DFT results

We ran PBEsol on SiCO4 (space group P2) and found that its hole eff. mass (directional harmonic avg.) is 3.935 m0, its GH is 75.20 GPa, its VRH-averaged elastic modulus E is 182.3 GPa, its isotropic Poisson ratio (VRH) is 0.212 and its isotropic aggregate VP is 8.260 km/s.

When KGaF4 (space group I4/mcm) is calculated with PBEsol+D3(BJ) (remark: doubtful), the hole eff. mass (directional harmonic avg.) is 6.835 m0.

We ran PBE on fluorite SrCl2 (space group Fm-3m) (on the lattice of BaCl2) and found that its hole eff. mass (directional harmonic avg.) is 1.334 m0.

We ran mBJ on Sn3SiO8 (space group C2/m) and found that its hole eff. mass (directional harmonic avg.) is 1.948 m0.